| crystal | space group | method | result |
|---|---|---|---|
| Mg$_{4}$AgGa | C2/m | r2SCAN meta-GGA | elastic constant C$_{11}$ 64.4 GPa; elastic constant C$_{12}$ 46.2 GPa; elastic constant C$_{13}$ 39.8 GPa; elastic constant C$_{22}$ 74.4 GPa; elastic constant C$_{23}$ 36.5 GPa; elastic constant C$_{33}$ 74.9 GPa |
| AlNbVO$_{6}$ | P4$_{2}$nm | r2SCAN+U shifted to the HSE06 gap | optical absorption edge at 1 μm⁻¹ (direct transitions only) 3.14 eV; calculated excess of the optical onset over the energy gap 0.14 eV; optical absorption edge at 10 μm⁻¹ (direct transitions only) 4.19 eV; α$_{direct}$ at λ = 589 nm 0.00 per μm; ideal PCE at 0.5 μm absorber thickness (direct transitions only) 2.3 % |
| Y$_{2}$SnSe$_{4}$ | Fd-3m | r2SCAN+rVV10 | cell volume per atom 30.7 A^3/atom |
| Na2CeO3 | C2/m | r2SCAN meta-GGA | VB1–VB2 splitting 0.01 eV |